Calculated properties

## Bi<sub>2</sub>ZnSe<sub>4</sub> in R3m, #160
r2SCAN+D3(BJ) results
volume: 29.0 Å³ per atom

## B2 CaSe
MS-B86bl results
volume: 24.9 Å³ per atom

## Al<sub>2</sub>Co<sub>2</sub>AuFeTi<sub>2</sub> in P-4m2, #115, (001) plane strained biaxially by -0.75%
SevenNet-l3i5 (machine-learned potential) results
remark: doubtful: it relaxed to a cell whose proportions differ from the given one's by over 8%
volume: 13.3 Å³ per atom

## Zr<sub>4</sub>C<sub>2</sub>TeSe in P-6m2, #187
hybrid DFT (HSE06) results
volume: 17.1 Å³ per atom

## AgPt<sub>5</sub> in P4/mmm, #123
DFT (r2SCAN) results
volume: 15.6 Å³ per atom

## ZnN in F-43m, #216
rSCAN results
volume: 11.5 Å³ per atom

## Ba2LiAuIn4 in Amm2
hybrid DFT (HSE06) results
volume: 29.3 Å³ per atom

## C9H10As2 in P21
r2SCAN+D3(BJ) results
volume: 11.4 Å³ per atom